DFT results

surface-hydroxylated α-Al2O3(0001) with bridge-bonded OH at an areal density of 15.3 nm⁻², band of the O-H stretch of weakly hydrogen-bonded OH bonded to two Al (the higher in wavenumber of 2 such; one mode per cell) at the reacting site before the step O-SiMe3* + TiCl4 → O-TiCl3* + SiMe3Cl (earlier: SiMe3(NMe2) binds at O-H and loses NMe2 as HNMe2), computational cell 1.4 nm² in area by rev-vdW-DF2 -> mean internuclear distance r of the bonds taking part in the stretch 0.966 angstrom
h-boron nitride (No. 194), B–B complex (B(N)–B(N)), at the measured lattice, charge +1, spin 1/2, about Cs symmetry, nucleus: N with 3 B at 1.45 Å, 3.56 Å from the atom with the most spin, mean of 2 alike by PBEsol on HSE06 geometries -> isotropic part of the nitrogen-14 hyperfine tensor 2.02 MHz, nitrogen-14 anisotropic hyperfine parameter (A∥ − a)/2 1.86 MHz, ¹⁴N NQCC 0.36 MHz, spin-up minus spin-down electron count in the atom's Voronoi cell 0.035 electrons
amorphous In-Ga-Zn oxide (In:Ga:Zn = 2:3:1), Ga atom (bonded to 5 O; to 4 O without the defect; 3.69 Å from the defect) at an O vacancy with one H 2.9 Å away (charge -1; as H on metal; the missing O was bonded to 2 In and 2 Ga; the metals nearest to the vacant site are Zn at 0.9 Å, In at 2.2 Å, In at 2.4 Å, Ga at 2.6 Å and Zn at 3.4 Å) by HSE06 on r2SCAN geometries (remark: such values missed their lab check; a learned potential made the glass; metals trap two of the electrons, and in HSE06 such forms are almost never as stable as charge +1) -> C_Q (e²qQ/h) of ⁷¹Ga -26.1 MHz
OH-terminated α-cristobalite SiO2(101) with 4.9 OH nm⁻² as single silanols, reaction O-In(NMe2)2* + NH3 → O-In(NH2)(NMe2)* + HNMe2 (co-reactant's ligand exchange; following O-H* + In(NMe2)3 → O-In(NMe2)2* + HNMe2; the grafted In is bonded to one O and one OH of the surface), simulation box cross-sectional area: 1.63 nm2 by r2SCAN+rVV10 (remark: the starting surface has a lower form) -> change in zero-point energy upon adsorption, before any reaction 0.11 eV, ZPE(separated products) − ZPE(separated reactants) 0.04 eV
diamond (carbon), Mg–O complex (Mg(C)–O(C)), charge -1, spin 1/2, about Cs symmetry, nucleus: O with 2 C at 1.42 Å and 1 Mg at 1.75 Å, part of the defect, 2.06 Å from the atom with the most spin by r2SCAN on HSE06 geometries (remark: in a test radical the isotropic part was over 25% off the all-electron value) -> isotropic part of the ¹⁷O hyperfine tensor -196 MHz, anisotropic part b of the ¹⁷O hyperfine interaction (A∥ = a_iso + 2b) -12.6 MHz
β-silicon nitride, C–Ti complex (C(Si)–Ti(Si)), overall spin moment 1 μB when the defect charge is -1, 0 μB when it is -2, metastable arrangement when it is -1 by DFT (r2SCAN) (remark: the spin is unsure; such energies were too low in their lab check) -> vertical emission energy for radiative electron capture at charge state -1 0.85 eV, E_abs for electron photoemission to the conduction band from q = -2 (vertical) 3.49 eV, vertical PL energy, valence band hole captured by the defect at q = -2 1.49 eV, vertical optical ionization energy, hole to the valence band, initial charge state -1 4.13 eV
gas-phase dissociative electron attachment e⁻ + Co(MeCp)(C4H6) → Co(C4H6) + MeCp⁻, ligand: butadiene by PBE0-D3(BJ)//ωB97X-D3(BJ) (remark: not checked against measurements; the double hybrid and the other functionals disagree; a ground state's spin is unsure) -> Eth (thermochemical, 0 K) 2.09 eV
HfO2 with an interfacial layer of SiO2 on Si0.5Ge0.5(001) strained to match silicon, Si atom (bonded to 3 O at 1.62 to 1.67 Å and 1 Si at 2.50 Å; 1.4 Å from the defect's centre; 2.4 Å into the amorphous SiO2 from the Si0.5Ge0.5/SiO2 interface at the channel's upper face) at an O vacancy (charge 0; 2.3 Å into the amorphous SiO2 from the Si0.5Ge0.5/SiO2 interface at the channel's upper face) in a stack by PBEsol ΔSCF on HSE06 geometries (remark: atoms' shifts narrowly missed their lab check; one small model of the interface; the alloy is an ordered stand-in; the frozen core made Si's shifts 12% too large in test molecules) -> change in the same atom's Si 2p binding energy on introducing the defect -0.71 eV, initial-state component of the Si 2p CLS vs. the same atom in the defect-free cell -0.09 eV, Si 2p ΔBE, final-state part (with defect minus without, same atom) -0.62 eV
4H-silicon carbide (No. 186), Ga–O complex (Ga(Si)–O(i)), 4H polytype, charge 0, spin 1/2, on the quasi-cubic site of Si, about Cs symmetry, nucleus: Ga with 3 C at 1.94 to 1.96 Å and 1 O at 2.01 Å, part of the defect, 2.45 Å from the atom with the most spin by PBEsol on HSE06 geometries -> ⁶⁹Ga nuclear quadrupole coupling eQV_zz/h 87.2 MHz, spin-up minus spin-down electron count in the atom's Voronoi cell 0.013 electrons
OH/H-terminated AlN(10-10) (one OH on each surface Al, one H on each surface N), band of the Al-O stretch of OH bonded to Al and Hf (one mode per cell) at the reacting site after the step O-H* + Hf(NMe2)4 → O-Hf(NMe2)3* + HNMe2, computational cell 0.9 nm² in area by rev-vdW-DF2 (remark: not checked against measurements; the product may have lower forms) -> IR band intensity per simulation cell (electric field along the surface normal) 32 km/mol
unsupported 4-cation-layer ZrO2 (110) slab cleaved from the centrosymmetric orthorhombic Pbcn phase, indexed with a = 5.0 Å, b = 5.6 Å, c = 5.2 Å, coverage of 3 H2O per 39 Å² on each surface by r2SCAN on r2SCAN+rVV10 geometries (remark: the same calculation in r2SCAN+rVV10 missed its lab check; the Pbcn crystal isn't quite a minimum; the bare film is only metastable; it may have no barrier to the lower form; only metastable) -> ΔE_ads per H2O vs. the bare slab (exothermic if negative) -1.476 eV
In-Ga-Zn oxide (amorphous, 3:1:1 metal atomic ratio), O atom (bonded to 3 In and 1 Zn; 3.42 Å from the defect) at an O vacancy (charge +2; the missing O was bonded to 2 In and 2 Zn; nearest metals Zn at 2.2 Å, In at 2.5 Å, Zn at 2.6 Å, In at 2.7 Å and Zn at 3.6 Å) by DFT (r2SCAN) (remark: such values missed their lab check; a learned potential made the glass) -> ¹⁷O NMR quadrupolar coupling parameter C_Q 2.34 MHz, quadrupolar asymmetry parameter ηQ 0.70
SnO2 (P42/mnm) heavily doped with I to 1.7×10²¹ cm⁻³ (3.12% substitution of O), neutral dopant superlattice, lattice fixed at the undoped r2SCAN value, Cs site, without SOC by HSE06 on r2SCAN geometries (remark: not checked against measurements; the host is distorted throughout the cell; another form is close in energy, and other methods may prefer it) -> calculated ⟨E⟩ − Ev of the impurity band in the bandgap 0.62 eV, calculated E_bottom(in-gap impurity band) − EV 0.51 eV, calculated upper edge of the dopant-induced band in the gap with respect to the valence-band maximum 0.77 eV, in-gap impurity band filling 100 %, proportion of the impurity-induced gap states residing on iodine 33 %, degree of localisation of the in-gap impurity band on the atoms neighbouring I 5 %
adsorbate-free Co (0001) facet, Cl atom (bonded to Zr, and to 2 Co of the surface; one of 2 alike) of intact adsorbed ZrCl4, 1.19 nm⁻² coverage by r2SCAN+rVV10 -> internuclear distance of the chlorine-zirconium bond 2.54 angstrom, min. Cl-Co bond length (to surface) 2.53 angstrom, largest Cl(adsorbate)–Co(surface) bond distance 2.54 angstrom, z − z(top heavy atom of the adsorbate-free surface) 2.3 angstrom
silicon, Sb–Si complex (Sb(Si)–Si(i)), overall spin moment 0 μB when the defect charge is +3, 1 μB when it is +2, metastable arrangement when it is +2 by hybrid DFT (HSE06) (remark: the pair isn't bound at some charges; such energies were too low in their lab check) -> vertical emission energy for radiative electron capture at charge state +3 0.64 eV, vertical optical ionization energy, hole to the valence band, initial charge state +3 0.50 eV
Si diffusion along the coincidence interface of W(001) with TiN(001), matched at 8:9 surface cells, rotated by 45°, TiN strained by -0.2% and -0.2% by RPBE (remark: the same calculation in r2SCAN missed its lab check; an idealized interface) -> energy penalty for substitutional occupancy by Si relative to its most stable state there 0.02 eV, energy of substitutional Si paired with an W-site vacancy, relative to the lowest-energy Si state there 0.56 eV, energy of interstitial or interstitialcy Si above the most favourable Si configuration there 0.00 eV